Simulation summary

| Crystal | Symmetry | System | Theory | Result |
|---|---|---|---|---|
| cobalt pyrovanadate (Co₂V₂O₇) | P2₁/c, #14 | - | r²SCAN+U | theoretical bandgap energy 2.57 eV |
| lead bromide iodide (PbIBr) | Pnma, #62 | - | r²SCAN+rVV10 | lowest optical phonon frequency at Γ 24 cm^-1; ω_max(Γ) with LO–TO splitting 145 cm^-1; mean infrared-active phonon frequency 41 cm^-1 |
| NaCu₃TiSe₄ | P4̄3m, #215 | temperature: 600, doping: 21 | a relaxation time of 10 fs in r²SCAN with spin-orbit coupling | n-type PF_max (600 K, τ = 10 fs) 27.0 μW/(cm K²); power factor S²σ at optimal hole doping at 600 K for a relaxation time of 10 fs 35.7 μW/(cm K²) |
| MgPd₂Cd₂ | I4/mmm, #139 | - | r2SCAN meta-GGA | E_form -0.47 eV atom⁻¹ |
| NbO₂(ClO₂) | C2, #5 | - | r²SCAN+rVV10 | E_form -1.53 eV atom⁻¹ |
| Cs₂SrTa₂O₇ | R3̄m, #166 | - | r²SCAN, averaged at 300 K | average hole effective mass 7.00 m0 |
| Pt₂ZnAl₃ | Pn3̄m, #224 | - | r²SCAN+rVV10 | density 8.73 g/cc; energy relative to competing phases 100 meV/atom; crystal binding energy relative to isolated atoms 4.97 eV atom⁻¹; density of states at the Fermi level 0.38 per eV per atom |
| KP₈ | P2/c, #13 | - | r²SCAN+rVV10 | magnetic moment per atom 0.00 μB per atom |
| KCaH3 | Pnma | - | HSE06 hybrid DFT | theoretical minimum direct band gap 4.52 eV |
| InGe₃Si₆ | I4̄m2, #119 | - | PBEsol, at 300 K with vibrations | atomic volume at 300 K with phonon contributions (PBEsol) 22.04 Å³/atom |
| BeSn₂OF₄ | C2/m, #12 | - | r²SCAN+rVV10 | theoretical bandgap energy 2.86 eV |
| YAl₃C₃ | P6₃/mmc, #194 | - | r2SCAN meta-GGA | maximum phonon frequency ω_max at the Gamma point (no NAC) 854 cm^-1; frequency of the lowest-lying optical mode 29 cm^-1; root mean square phonon frequency ω_rms 445 cm^-1 |